* the aqueous equilibrium [Fe(H2O)6]³⁺ + HS⁻ ⇌ [Fe(HS)(H2O)5]²⁺ + H2O, ligand, in any protonation state: sulfide: r²SCAN-D4/SMD//B3LYP-D4 with no outer waters (remark: the same calculation in ωB97M-V/SMD missed its lab check; the method's mean absolute error on like measurements is 8.8 log units) log K for binding at 25 °C 24.5
* reaction SiCH3* + H* → CH4* + Si* on Si-terminated tetragonal MoSi2(112) precovered with 14.5 O per nm², periodic surface cell of 1.24 square nanometres: harmonic transition-state theory on optB88-vdW//rev-vdW-DF2 (remark: the same calculation in rev-vdW-DF2 missed its lab check on clean surfaces' barriers; the surface itself rearranges; the layer rearranges into a higher form than its reference, and a lower one may exist; the layer has a lower arrangement that the search missed; may include a further rebuilding of the surface; the products may have a lower form, or attract) common logarithm of the rate constant of the back reaction in s⁻¹ per site, at 300 °C and unit coverages 3.1
* rutile TiO2 codoped with 4 Al_Ti and 4 Ta_Ti per 8 f.u., lowest arrangement found, stress-free, space group P-421m, the ideal rutile cell's axes a ≤ b, single domain at 0 K and fixed strain: DFT-LDA (remark: the same calculation in r2SCAN+rVV10 missed its lab check; undoped rutile TiO2 comes out much too soft) effective k value along b over ±1 MV/cm 30.9, ΔP_b from 0 to 1 MV/cm (E ∥ b) 2.65 μC/cm², energy stored per unit volume in a 1 MV/cm field parallel to b 1.33 J/cm³
* CH3C(C)C(C)CH2* → CH2C(C)C(C)CH2* + H* on Ru(0001): r²SCAN+rVV10//rev-vdW-DF2 (remark: not checked against measurements) energy of reaction with all species adsorbed separately -0.12 eV
* amorphous SiO2 with 4.1 OH per nm², tricarbonyl(trimethylenemethane)ruthenium adsorbed on a full inhibitor layer of butanoic acid (bound by nPrCOOH + OH* → C4H7O2* + H2O; 3.4 per nm²), 1.45 nm² cell: transition-state theory on ωB97M-V//r²SCAN+rVV10 (remark: not checked against measurements; one patch of a glass that a learned potential made; the slab has a lower form; with estimated vibrations) k_B T² d ln k_des/dT for molecular desorption at 250 °C 0.64 eV, base-10 logarithm of the rate constant for desorption of the intact molecule in s⁻¹ at 150 °C 9.9, base-10 logarithm of the rate constant for desorption of the intact molecule in s⁻¹ at 250 °C 11.4, base-10 logarithm of the rate constant for desorption of the intact molecule in s⁻¹ at 350 °C 12.4
* gas-phase ion-pair formation e⁻ + B(OEt)2 → B(OEt)⁻ (as loosely held pieces) + OEt⁺ (rearranged) + e⁻: r²SCAN-D4//ωB97X-D3(BJ) (remark: not checked against measurements) thermodynamic energy threshold E_thr at 0 K 9.12 eV
* gas-phase reaction Se(NEtMe)2 → Se(NHMe)(NEtMe) + C2H4: transition-state theory on ωB97M(2)//PBE0-D3(BJ) (remark: not checked against measurements) lg(k∞/s⁻¹) at T = 200 °C -17.2, lg(k∞/s⁻¹) at T = 300 °C -11.8, lg(k∞/s⁻¹) at T = 400 °C -8.1
* Mo(N(CH3)2)3N adsorbed on Mo/N-terminated β-Mo2N(001): r²SCAN+rVV10//rev-vdW-DF2 (remark: the same calculation in rev-vdW-DF2 missed its lab check) formation energy relative to Mo(s), CH4(g), NH3(g) and H2(g) 2.94 eV
* bare Mo(110) surface, reaction pyrrole → C4H4N* + H* (by C-H scission), 1.12 nm² periodic slab model: r²SCAN+rVV10 QTAIM charge of the reacting Mo atom at the transition state 0.28 e, QTAIM charge of the reacting C atom at the transition state -0.17 e, QTAIM charge of the reacting H atom at the transition state -0.11 e
* anatase cell of 8 TiO2 units in which yttrium replaces 2 of the titanium atoms and chlorine replaces 2 of the oxygen atoms, lowest-energy configuration found, relaxed to zero stress, space group P-1, parent anatase axes with a ≤ b: DFT (PBEsol) (remark: the same calculation in r2SCAN+rVV10 missed its lab check; functionals give different forms of the anatase cell) ω_soft (E ∥ a) 125 cm^-1, soft phonon frequency for polarization along b 57 cm^-1, c-axis soft-mode frequency 57 cm^-1, soft-mode fraction of the ionic dielectric tensor component ε_ion,aa 0.12, ratio of the soft-mode dielectric strength to the ionic permittivity along b 0.16, fractional soft-mode contribution to ε_ion along c 0.14
* InGaZnO4 in the amorphous phase, Zn atom (neighbours O at 1.92, 2.07, 2.12 and 2.18 Å; H at 1.97 Å; nearest metal Ga at 3.19 Å; 1.97 Å from the defect) at interstitial H (charge 0; as H on metal; nearest metals Zn at 2.0 Å, Ga at 2.5 Å, Zn at 2.6 Å, Ga at 2.8 Å and Ga at 3.2 Å): HSE06 on r²SCAN geometries (remark: a learned potential made the glass; the structure isn't a minimum in HSE06; the isotropic part lacks core polarization; this form is never the stable one in HSE06) ⁶⁷Zn isotropic hyperfine parameter A_iso -8.4 MHz, ⁶⁷Zn HFC tensor principal value of least magnitude -1.9 MHz, ⁶⁷Zn hyperfine tensor eigenvalue of second-largest magnitude -10.8 MHz, ⁶⁷Zn hyperfine coupling A_zz (largest-magnitude principal value) -12.6 MHz
* metal-ferroelectric-metal stack of (001)-oriented P4mm KNbO3 and Al(001) electrodes at zero bias, 16 cation planes thick, ending in NbO2 below and KO above, fcc Al strained to fit the film, abrupt single-domain model, polarized toward the top interface: RPBE on r²SCAN+rVV10 geometries (remark: not checked against measurements; an electrode reconstructed; sensitive to the k-mesh; carriers spilled into the film in r2SCAN+rVV10, so barriers and fields reflect a pinned band edge, not the interface) electric field across the film thickness (negative when opposing the polarisation) 0.3 MV/cm
* an isolated pair of neutral Ca and Ge atoms, lowest electronic state found, relative to the separate atoms: scalar-relativistic Hartree-Fock (remark: not checked against measurements) pair potential V(r) at r = 0.2 Å 11724.9 eV, pair potential V(r) at r = 0.25 Å 7145.7 eV, pair potential V(r) at r = 0.3 Å 4624.8 eV, pair potential V(r) at r = 0.35 Å 3165.3 eV, pair potential V(r) at r = 0.4 Å 2270.4 eV, pair potential V(r) at r = 0.45 Å 1656.6 eV
* I4/mmm Pt2Si(112) with one adsorbed O atom per cell, periodic surface cell of 137 Å²: DFT (r2SCAN) (remark: not checked against measurements) k∥-conserving fraction of electron reflection 0.74, fraction of electron reflection that is interband 0.38
* Ru(CO)(PF3) → Ru(PF3) + CO (gas phase): B2GP-PLYP-D3(BJ)//ωB97X-D3(BJ) (remark: not checked against measurements; a ground state's spin is unsure) 0 K bond dissociation energy 2.17 eV
* titanium disilicide [Fddd], ruthenium diffusion by exchange with a vacancy, substitutional on the Ti site, paired with a Ti vacancy, a < b < c setting, chemical potentials limited by the elemental phases or spontaneous vacancy formation, competing compounds neglected: optB86b-vdW on r²SCAN geometries (remark: the same calculation in r2SCAN missed its lab check; an upper bound; diffusion in real samples may be far faster) activation energy of diffusion with equilibrium vacancies, Ti-rich 7.70 eV, activation energy of diffusion with equilibrium vacancies, Si-rich 6.05 eV
* amorphous Si3N4 with 4.3 NH2 and 4.3 NH per nm², reaction [C5H7O2]* + Ru(EtCp)(NC4H4) → EtCp* + [C5H7O2]Ru(NC4H4) (Ru(EtCp)(NC4H4) = (ethylcyclopentadienyl)(pyrrolyl)ruthenium) at a full inhibitor layer of acetylacetone (enol) (bound by Hacac + NH2* → C5H7O2* + NH3; 3.4 per nm²), 1.16 nm² cell, gas at 10 Pa: transition-state theory on ωB97M-V//r²SCAN+rVV10 (remark: not checked against measurements; from a constrained structure, not a true saddle; its edge-sharing tetrahedra may be unusually reactive; one patch of a glass that a learned potential made; the final products' energy is unknown; the slab has a lower form; with estimated vibrations) log10 of the net rate per site in s⁻¹ at 150 °C, for this reaction in the absence of competing ones -85.5, log10 of the net rate per site in s⁻¹ at 250 °C, for this reaction in the absence of competing ones -69.5, log10 of the net rate per site in s⁻¹ at 350 °C, for this reaction in the absence of competing ones -58.6
* O⁻ + IrF3⁺ ion-pair channel of gas-phase IrOF3 under electron impact: B2GP-PLYP-D3(BJ)//ωB97X-D3(BJ) (remark: not checked against measurements; includes a large, rough spin-orbit shift; a ground state's spin is unsure) thermodynamic energy threshold E_thr at 0 K 13.73 eV
* the reaction CH3N* → CH3* + N* on Si-terminated HfSi(210) (axes b < c < a): harmonic transition-state theory on rev-vdW-DF2 (remark: this method missed its lab check on barriers) log10(k_f/s⁻¹) at 200 °C -3.5, log10(k_f/s⁻¹) at 300 °C -0.5, log10(k_f/s⁻¹) at 400 °C 1.6, common logarithm of the rate constant of the back reaction in s⁻¹ per site, at 300 °C and unit coverages 1.3
* SnO2 (P42/mnm) with W on 6.25% of the Sn sites (1.7×10²¹ cm⁻³), periodic array of neutral dopants, at the undoped r2SCAN lattice, no spin-orbit coupling: HSE06 on r²SCAN geometries (remark: not checked against measurements; dopant states pin the Fermi level, so the carrier count is an estimate) mean energy of the lowest majority-spin W d level in the conduction band (above the valence band edge) 3.58 eV, bottom of the lowest majority-spin W d level in the conduction band (above the valence band edge) 3.53 eV, top of the lowest majority-spin W d level in the conduction band (above the valence band edge) 3.63 eV, occupancy of the lowest majority-spin W d level in the conduction band 99 %, share on W of the lowest majority-spin W d level in the conduction band 70 %
* Ti-doped polar orthorhombic Hf0.5Zr0.5O2 (Pca2₁) with Ti on 6.25% of cation sites, coherent with the (001) plane of the polar phase at +3% biaxial strain, in its own most stable orientation, one SQS supercell (Hf15Zr15Ti2O64): HSE06 on r²SCAN+rVV10 geometries (remark: not checked against measurements) ΔE vs. polar Pca21 film -22.1 meV per formula unit
* gaseous SiF3(NHtBu), name: (tert-butylamino)trifluorosilane: r²SCAN-D4//ωB97X-D3(BJ) (remark: not checked against measurements) VIE 9.49 eV, first adiabatic ionization energy 8.92 eV
* HfO2, polar orthorhombic Pca21 structure, O sublattice 3.12% vacant with no charge compensation, (001) film at 0% biaxial strain, Hf32O62 cell, uniform polarization reversal with oxygen crossing the cation planes, through Pbcm: DFT (PBEsol) (remark: not checked against measurements) energy barrier for polarization reversal 148.5 meV per formula unit, energy of the switched state referenced to the as-built state, dopants staying on the same sites 0.0 meV per formula unit, spontaneous polarization P_s (half the switched charge along c) 66.5 μC/cm²
* near-interface N vacancy in Al2O3/Al0.25Ga0.75N(0001), 1.5 Å into the Al0.25Ga0.75N from interface 1, the Ga face, (0001), of Al0.25Ga0.75N against Al2O3, total charge +1, reaction: the N vacancy + H2 → 2 H on its cations: DFT (r2SCAN) (remark: one path at one site in one model; the H2 is bound to the site; the start is hardly a minimum; not checked against measurements) E_a (forward) 0.00 eV, reaction energy ΔE_r (E_FS − E_IS) -1.77 eV